[DFT-r2SCAN] LuF3 [Pm-3m], neutral Li interstitial, 32-atom cell: largest shift of a host atom = 0.527 Å